r²SCAN molecular dynamics gives the recoil ejection of AlF from the surface of initially bare Al(111), then modified (added F: 14.5 per nm²) (kick along the outward normal to the group AlF as a whole, which has 1 Al-Al and 4 Al-F bonds to the surface and whose Al lies 1.46 Å below the highest atom, 0.83 nm² cell at 0 K, one trajectory after a recoil of 8.315 eV, the departing fragment being the kicked atoms with any ligands that hung on them, less any that have broken away) a force pulling the departing fragment back at t = 134.68 fs of 1.68 eV/Å, a force pulling the departing fragment back at t = 170.64 fs of 1.11 eV/Å and a force pulling the departing fragment back at t = 222.94 fs of -0.39 eV/Å.